Computed values

formula	space group	system	theory	remark	result
otherwise Cl-covered Ge(001) with a (2×1) reconstruction	-	reaction SiH4(g) → SiH3* + H* (dissociative adsorption) at the two atoms of one dimer (bare Ge and bare Ge), surface supercell of 2.56 nm²	HSE06-D3(BJ)//r2SCAN+rVV10	r2SCAN+rVV10 missed its lab check on barriers	transition-state energy (relative to the separated reactants) -0.02 eV; reverse barrier 1.82 eV
gaseous MoO2(acac)2	-	10 Pa in 100 Pa of N2, acac: acetylacetonate	unimolecular rate theory on CCSD(T)//PBE0-D3(BJ)	the same calculation in ωB97M-V missed its lab check on main-group rates	log10 of the total one-step unimolecular decomposition rate in s⁻¹ (100 °C) -13.4; log10 of the total one-step unimolecular decomposition rate in s⁻¹ (200 °C) -8.0; log10 of the total one-step unimolecular decomposition rate in s⁻¹ (300 °C) -4.4; log10 of the total one-step unimolecular decomposition rate in s⁻¹ (400 °C) -1.9; temperature at which the total one-step unimolecular decomposition rate reaches 0.01 s⁻¹ 395 °C
SiOC(CH₃)(CHC(CH₃)(O)) on the (111) surface of platinum	-	-	r2SCAN+rVV10//rev-vdW-DF2	the same calculation in rev-vdW-DF2 missed its lab check; some starts fell apart, so it may be short-lived	formation energy (against CH4(g), H2O(g), SiH4(g) and H2(g)) 2.43 eV
gas-phase ion-pair formation e⁻ + GeMe3Br → GeMe2Br⁺ + CH3⁻ + e⁻	-	-	B2GP-PLYP-D3(BJ)//ωB97X-D3(BJ)	not checked against measurements	thermochemical threshold energy at 0 K 10.22 eV
midpoint geometry between the AbA-BcB and AbA-CaC stacking orders of R-type bilayer WS₂	-	anion sites in capitals, lowest plane first, at a biaxial strain of -1%	rev-vdW-DF2	not checked against measurements; sensitive to the choice of valence shells	energy relative to AbA BcB stacking 14.72 meV per unit cell; interlayer spacing between the facing atomic planes 3.176 Å
amorphous InGaZnO4 (cooled at 3 K/ps)	-	Ga atom (bonded to 4 O; 2.71 Å from the defect) at interstitial H (charge -1; as a hydroxyl; nearest metals Zn at 2.5 Å, Ga at 2.7 Å, Ga at 2.8 Å, Zn at 2.8 Å and In at 2.9 Å)	HSE06 on r2SCAN geometries	such values missed their lab check; a learned potential made the glass; metals trap two of the electrons, and in HSE06 such forms are almost never as stable as charge +1	quadrupole coupling C_Q of ⁷¹Ga 27.7 MHz
fluorinated wurtzite ZnO(10-10), with 11.9 F per nm²	-	surface Zn atom (bonded to 2 O and 2 F; 1.2 Å below the surface's top heavy atom; one of 4 alike)	PBEsol ΔSCF on r2SCAN+rVV10 geometries	its lab check passed, but had no case like this; the surface is metastable, as it has a lower form	core-level Zn 2p3/2 binding-energy shift (relative to the substrate's own line) 0.26 eV
diamond cubic Si	Fd-3m	interstitial Rh, in its lowest form at each charge	DD-r2SCAN	-	relaxation volume (charge -1, Fermi level at the valence band top) 4.8 Å³; relaxation volume (charge -1, Fermi level at the conduction band bottom) 7.6 Å³; slope of the formation energy with tensile biaxial strain in the (001) plane (charge -1, Fermi level at the valence band top) -38 meV/%; slope of the formation energy with tensile strain under uniaxial stress along [110] (charge -1, Fermi level at the valence band top, minimum over orientations) -23 meV/%; slope of the formation energy with tensile strain under uniaxial stress along [110] (charge -1, Fermi level at the valence band top, maximum over orientations) -13 meV/%
bare cubic TaN(100), distorted	-	surface N atom (bonded to 4 Ta, and to C of the adsorbate; 0.5 Å above the adsorbate-free surface's top heavy atom) beside reacted hexafluorobutadiene (split into C4F2 (on N and Ta) and 4 × F (on Ta)), coverage 0.65 per nm²	r2SCAN ΔSCF on r2SCAN+rVV10 geometries	its lab check passed, but had no case like this; the thin slab distorts; the surface is metastable, as it has a lower form; the slab is probably too thin, so it may be 0.4 eV off; other products may be lower	core-level N 1s binding energy (from the Fermi level, calibrated to one measured line) 398.39 eV; core-level N 1s binding-energy shift (relative to the substrate's own line) -0.03 eV; initial-state part of the N 1s shift (relative to the substrate's own line) -0.37 eV; final-state (screening) part of the N 1s shift (relative to the substrate's own line) 0.34 eV
bare MgO(100)	-	surface O atom (bonded to 4 Mg, and to Hf of the adsorbate; 0.4 Å above the adsorbate-free surface's top heavy atom) beside intact adsorbed Hf(NMe2)4, coverage 0.71 per nm²	r2SCAN ΔSCF on r2SCAN+rVV10 geometries	its lab check passed, but had no case like this	core-level O 1s binding energy (from the vacuum level of the adsorbate-free surface, calibrated to one measured line) 534.08 eV; core-level O 1s binding-energy shift (relative to the substrate's own line) 0.21 eV; initial-state part of the O 1s shift (relative to the substrate's own line) 0.80 eV; final-state (screening) part of the O 1s shift (relative to the substrate's own line) -0.59 eV
baddeleyite-type hafnium dioxide	-	N interstitial, overall spin moment 1 μB when the defect charge is 0, 0 μB when it is -1	HISS	such values missed their lab check	emission width at 0 K (electron capture at charge 0) 0.54 eV
cleavage of the Al–N(CH₃)₂ bond in Al(N(CH₃)₂)(acac)* to form Al(acac)* and N(CH₃)₂* on Al/Ni-terminated NiAl(110)	-	acac: acetylacetonate	r2SCAN+rVV10//rev-vdW-DF2	this method puts whole depositions too far uphill	reaction energy (each species adsorbed separately) 1.07 eV
4H-SiC(000-1), otherwise H-terminated	-	reaction SiH3* → SiH2* + H* (decomposition of an adsorbed fragment; the group's H moves to a surface C atom that is two bonds from its site) at two neighbouring top atoms (C-SiH3 and bare C), surface supercell of 0.98 nm²	HSE06-D3(BJ)//r2SCAN+rVV10	not checked against measurements	reaction energy -0.53 eV
gaseous Mo(NtBu)2H	-	name: bis(tert-butylimido)hydridomolybdenum	ωB97M-V without VV10//ωB97X-D3(BJ)	not checked against measurements	mean static electronic polarizability 25.2 Å³
B at the Ir(111)/3C-SiC(111) coincidence interface with Si-terminated SiC	-	1 solute per 0.77 nm², 4:3 surface unit cell match, twist angle 30°, SiC strain 1.9% and 1.9%	PBEsol	not checked against measurements; an idealized interface, with no sites tried inside the SiC	segregation energy from an interstitial site in bulk Ir (negative if bound) (most stable site) -1.29 eV
formation of the WF₄⁺/Cl⁻ ion pair in electron collisions with free WF₄Cl molecules	-	-	PBE0-D3(BJ)//ωB97X-D3(BJ)	not checked against measurements	thermochemical threshold energy at 0 K 8.68 eV